Simulation summary

With PBEsol, we obtain for a neutral vacancy on the Pu sublattice (VPu) in Al3Pu in Pm-3m (32-atom cell, Pu-rich) a defect formation energy of 3.02 eV. With SCAN+rVV10, we obtain for a neutral Rh interstitial in Rh2AgSe4 in I41/amd (28-atom cell, from the pure elements) (remark: doubtful: it includes the strain energy of another functional's geometry) a defect formation energy of 0.77 eV. Calculations on In5Ir in Pmma with PBEsol yield a density of states within about 0.4 eV of the Fermi level of 0.346 states/eV per atom. Calculations on a neutral vacancy on the Ga sublattice (VGa) (site 4 of 5) in AlGa5As5Sb in Pm (24-atom cell) with r2SCAN+D3(BJ)-ATM yield a calculated gap between filled and empty levels of 0.000 eV. Calculations on CsMnBiCl6 in P312 with r2SCAN yield an energy of formation of -1.61 eV per atom. With MS-B86bl, we obtain for a (100)-oriented surface of Ga2Pt2Ca in I4/mmm (8.2 Å film) (remark: doubtful: it includes the strain energy of another functional's geometry) a surface energy of 1.07 J/m². Calculations on a sheet of HfTiTe4 in P2/m (1 layer) with optB88-vdW yield an energy of formation of -0.72 eV per atom. Calculations on Li2H6SO3 in Amm2 with PBEsol+D3 yield a hole mass (harmonic mean over directions) of 1.171 m_e.